Computed values

Compound	Symmetry	Functional	dNN(Mn–Mn) [angstrom]	dNN(Ti–Ti) [angstrom]	Ti–Mn nearest-neighbor distance [angstrom]	Mn–In nearest-neighbor distance [angstrom]
Ti3Mn8In	Cm, #8	r²SCAN	2.42	2.77	2.80	2.88